Computed values

* antipolar orthorhombic (Pbca) ZrO2 with La on 6.25% of the cation sites, Ti on 3.12% of the cation sites and compensating vacancies on 1.56% of the O sites, stress-free, one quasi-random Zr29La2TiO63 cell: DFT-LDA (remark: not checked against measurements) computed E_gap (counting any defect levels) 3.12 eV
* amorphous In-Zn oxide (In:Zn = 1:5), O vacancy (charge +1; the missing O was bonded to 4 Zn; nearest metals Zn at 1.9 Å, Zn at 1.9 Å, Zn at 2.0 Å, Zn at 2.1 Å and Zn at 3.5 Å): HSE06 on r²SCAN geometries (remark: not checked against measurements; a learned potential made the glass; it may ionize in a larger cell; this form is never the stable one in HSE06) standard deviation σ of the entire In, Ga and H hyperfine pattern in ESR 7.3 mT, standard deviation of the full EPR spectrum due to In, Ga and H hyperfine splittings excluding the largest-contributing nucleus 5.7 mT, participation ratio P of the spin distribution (~150-atom cell, whole cell = 1) 0.088
* a free-standing (101) film of 8 cation layers cut from polar orthorhombic (Pca21) HfO2, polar axis c, 1×2 cell, with 1 × (OH⁻ added on the positive face and H⁺ added on the negative face) per 73 Å² cell: r²SCAN+rVV10 (remark: the same calculation in HSE06 missed its lab check; sensitive to the arrangement of H; the k-mesh can miss a band edge) ionization energy from the bulk VBM at the positive polar surface 6.18 eV, ionisation energy from the bulk band edge (polarisation's negative face) 7.11 eV
* gas-phase dissociative electron attachment e⁻ + MoMeF5 → MoF5 + CH3⁻: ωB97M-V//ωB97X-D3(BJ) (remark: not checked against measurements) 0 K thermochemical limit for the reaction 0.92 eV
* the reaction MoCp(CO)2(NO)* → MoCp(CO)2* + NO* on Mo(110) precovered with 1.7 (Cp) per nm², 1.75 nm² cell: harmonic transition-state theory on RPBE//rev-vdW-DF2 (remark: the barrier may be too high, as the path starts above the reactants' lowest state; may be too fast, as any rise to the separated fragments isn't counted) log10 of the reactive uptake coefficient at 300 °C, excluding site blocking by the layer 0.0
* Pt2Mo in No. 71, (111) single crystal, in-plane transport perpendicular to [1-10], fully diffuse surface scattering (p = 0): PBEsol + a Boltzmann size-effect model (remark: not checked against measurements; its bulk resistivity comes from a calculation that missed its lab check; the lattice has imaginary phonons at 295 K in one or more functionals) resistivity of a 5 nm wide square wire at 295 K 58.6 μΩ cm, resistivity of a 10 nm wide square wire at 295 K 40.8 μΩ cm, resistivity of a 20 nm wide square wire at 295 K 32.0 μΩ cm
* clean Si(001)-2×1, reaction BH3(g) → BH2* + H* (dissociative adsorption) at facing atoms of two dimer rows (bare Si and bare Si), 2.36 nm² cell: transition-state theory on r²SCAN+rVV10 (remark: this method missed its lab check on barriers; the path was followed in a higher electronic state) log10 k (s⁻¹) for barrier crossing from the adsorbed state, 400 °C 7.9, log10 k (s⁻¹) for barrier crossing from the adsorbed state, 600 °C 8.8, log10 k (s⁻¹) for barrier crossing from the adsorbed state, 800 °C 9.4, log10 k (s⁻¹) for barrier crossing from the adsorbed state, 1000 °C 9.8
* one Cl2 molecule on free-standing monolayer h-BN with a triangular nine-atom hole (six B and three N) whose 9 rim atoms each carry one H: RPBE-D3(0) on r²SCAN+rVV10 geometries (remark: r2SCAN+rVV10 missed its lab check on the few such cases measured; the gas may also react with the sheet) E(physisorbed system) − E(clean surface) − E(free adsorbate) -0.360 eV
* hydroxylated α-cristobalite SiO2(101) with 4.9 single silanols per nm², etch step (*O)3Si(OH) + HCl(g) + H2O(g) → (*O)3SiCl + H2O(g) + H2O(g) (HCl replacing OH, with H2O as the proton's relay), lateral cell area of 1.63 nm²: HSE06-D3(BJ)//r²SCAN+rVV10 (remark: not checked against measurements) total co-adsorption energy of the two molecules in the initial state, negative for binding -1.35 eV, reaction energy from the separated reactants to the separated products 0.11 eV, energy of the adsorbed product state with respect to the separated reactants -0.32 eV, combined desorption energy of the two gas-phase products 0.43 eV
* gas-phase reaction SiH3OCH(CH2N(CH3)2)(CH3) → Hdmap + SiH2, Hdmap: 1-dimethylamino-2-propanol: r²SCAN-D4//PBE0-D3(BJ) (remark: not checked against measurements) enthalpy of reaction at 298 K 330.5 kJ mol⁻¹
* heavily doped InAs (F-43m) with 3.12% substitution of In by Mg ([Mg] = 5.6×10²⁰ cm⁻³), periodic dopant array, charge state q = 0, cell fixed to the undoped r2SCAN+rVV10 lattice, no SOC: HSE06 on r²SCAN geometries (remark: this method missed its lab check) shift of the absorption onset to higher energy on adding as many holes to the rigid bands of the undoped host 0.387 eV, Drude effective mass for an equal density of holes in the rigid bands of the undoped host 0.450 m₀, unscreened plasmon energy of the undoped host at matched hole density in the rigid-band approximation (RBA) 1.30 eV
* reaction H2* → 2 H* on Ru(0001) precovered with 2.5 chd per nm², 1.59 nm² cell, chd: 1,3-cyclohexadiene: r²SCAN+rVV10//rev-vdW-DF2 (remark: the same calculation in rev-vdW-DF2 missed its lab check on clean surfaces' barriers; an adsorbed state may be short-lived) transition-state energy relative to the adsorbed reactant 0.00 eV